A (001) slab of Se in #63 (film thickness 11.3 Å) was studied in hybrid DFT (HSE06) (remark: doubtful), where its density of states within about 0.2 eV of the Fermi level equals 0.196 states/eV per atom.
Within r2SCAN+SOC, a (001) slab of CuPSe in #62 (film thickness 5.4 Å) (remark: doubtful) is found to have a density of states within about 0.2 eV of the Fermi level of 0.370 states/eV per atom.